First-principles data

With DFT-PBEsol, we obtain for K2SrCdBiSb (space group I212121) a lowest zone-center optical phonon frequency (negative if imaginary) of 43.98 cm^-1.

Calculations on ordered Cd<sub>0.25</sub>Mg<sub>0.75</sub>Te (space group R3m, No. 160) with DFT-PBEsol yield an average volume per atom of 33.6 A^3/atom.

With PET-OMat-S (machine-learned potential), we obtain for Ga<sub>4</sub>Pt<sub>3</sub>Y (space group P4/mmm, No. 123) a bulk modulus B of 113 GPa.

With DFT-PBEsol, we obtain for VNb<sub>4</sub>N<sub>5</sub> (space group Amm2, No. 38) a bulk modulus B of 336 GPa.

Calculations on NaSe (sodium diselenide) (space group R3m, No. 160) with PBEsol+D3+SOC yield a computed band gap of 0.21 eV.

With MACE-MPA-0 (machine-learned potential), we obtain for bcc sodium (-0.75% biaxial strain in the (111) plane) an E<sub>strain</sub> of 0.221 meV per atom and a ⟨σ<sub>∥</sub>⟩ (tension positive) of -0.129 GPa.

With rVV10, we obtain for Bi<sub>2</sub>Sb<sub>2</sub>STe<sub>5</sub> (space group R3m, No. 160) an average volume per atom of 33.4 A^3/atom.

With DFT (r2SCAN), we obtain for MgO<sub>2</sub> (magnesium peroxide) (space group Pa-3, No. 205) an average volume per atom of 9.4 A^3/atom.